DFT results

DFT (PBEsol) gives C4 Ta1 Ti3 (Pm-3m, no. 221) (remark: doubtful) an alloy formation enthalpy from the Fm-3m parent compounds TaC and TiC of -55.04 meV atom⁻¹.